We ran r²SCAN on AgPt(CN)₃ (space group Cc) and found that its mean atomic volume is 22 Å3/atom. When ZrRuTe (space group F-43m) is calculated with r2SCAN+rVV10, the mean atomic volume is 21 Å3/atom. We ran r2SCAN+rVV10 on ScBC (space group Cmcm) and found that its mean atomic volume is 11 Å3/atom. We ran r2SCAN+rVV10 on Tl2Se3Cl2 (space group C2) and found that its mean atomic volume is 30 Å3/atom.